With GGA-PBEsol, we obtain for a (100)-oriented surface of Pb₃CdS₄ [Imm2] (6.1 Å thin film) a CBM depth below vacuum of 4.52 eV.
Calculations on the (11-20) surface of SrMg2As2 [P-3m1] (4.4 Å film) with r2SCAN meta-GGA yield a CBM depth below vacuum of 2.65 eV.
With PBEsol+SOC, we obtain for a 2D slab of ordered GeS₀.₂₅Se₀.₇₅ a CBM depth below vacuum of 3.45 eV.
With HSE06+D3(BJ), we obtain for a 2D slab of Hf₃Ti₂S₄Se₆ [Cm] (2L) a CBM depth below vacuum of 5.19 eV.
Calculations on a (100)-oriented surface of Al₄PAs₂Sb [I4̄2m] (14.4 Å thin film) with PBEsol+D3(BJ) yield a CBM depth below vacuum of 4.77 eV.
With GGA-PBEsol, we obtain for the (010) surface of Mg6S5Se [C2/m] (16.6 Å film) a CBM depth below vacuum of 3.36 eV.
Calculations on a (010)-oriented surface of Al₅NAs₄ [Cm] (5.8 Å thin film) with HISS yield a CBM depth below vacuum of 4.59 eV.
With HSE06+D3(BJ), we obtain for a 2D slab of Mo₂S₂SeTe [Pm] (2L) (remark: doubtful) a CBM depth below vacuum of 3.63 eV.
Calculations on a (100)-oriented surface of Na₃AuO₂ [P4₂/mnm] (9.7 Å thin film) with HSE06 hybrid DFT yield a CBM depth below vacuum of 1.78 eV.
With HSE06 hybrid DFT, we obtain for a (100)-oriented surface of CsCaMnCl₆ [C2] (3.5 Å thin film) a CBM depth below vacuum of 5.47 eV.
Calculations on a (010)-oriented surface of Cd₂ZnSe₃ [Imm2] (18.9 Å thin film) with DFT-LDA yield a CBM depth below vacuum of 4.91 eV.
With GGA-PBEsol, we obtain for a (112̄0)-oriented surface of In₅N₄P [R3m] (5.4 Å thin film) a CBM depth below vacuum of 4.60 eV.